Calculations on Bi adatom on freestanding monolayer 1T-ZrS₂ with r²SCAN+rVV10 (remark: such values missed their lab check) yield a (−/0) thermodynamic transition level above the valence band edge of 1.72 eV, a (−/0) thermodynamic transition level below the conduction band edge of -0.19 eV and a vacuum-referenced (0/-1) charge transition level of -5.08 eV.

Calculations on MoO₂Br on Mo(111) with r²SCAN+rVV10//rev-vdW-DF2 (remark: the same calculation in rev-vdW-DF2 missed its lab check on binding energies) yield a harmonic Gibbs free energy of adsorption at 10 Pa and 200 °C of -6.01 eV, a harmonic Gibbs free energy of adsorption at 10 Pa and 300 °C of -5.70 eV and a harmonic Gibbs free energy of adsorption at 10 Pa and 400 °C of -5.39 eV.

Calculations on wurtzite Al0.83Sc0.17N with Ga on 50% of the cation sites (stress-free, one quasi-random Ga24Al16Sc8N48 cell) with r²SCAN+rVV10 (remark: this method missed its lab check) yield a thickness-extensional coupling factor squared, k_t² of 6.2 %.

With ωB97M-V/SMD//B3LYP-D4, we obtain for the INT2 structure on the aqueous-phase pathway for Si–Ge scission of SiH₂F-GeH₃ (a molecular model of SiGe) by the OH⁻ anion (3 further explicit waters, etchant at 1 mol/L, associative path; at this point: with the bond broken and a new group on the center) an intrinsic atomic orbital partial charge on the central silicon atom of 1.44 e, a leaving Ge atom charge (IAO) of -0.40 e and a Wiberg bond order (WBO) of the new silicon–oxygen bond of 0.84.